With GGA-PBEsol, we obtain for Sn-doped BaTiO3 perovskite (5 Sn replacing Ti per 8 f.u.) (one quasi-random cell, stress-free) (remark: not checked against measurements) an E − 0.375 E(perovskite BaTiO3) − 0.625 E(perovskite BaSnO3) of -2.5 meV per formula unit.